Calculated properties

HSE06 run on silicon (Si), (Se_Si–Se_Si) defect complex, charge +1, spin 1/2, about D3d symmetry (remark: probably depends on the cell's size; sensitive to the k-mesh) finished: net spin on all the Se atoms = 0.03 electrons, net spin on all the Si atoms = 0.96 electrons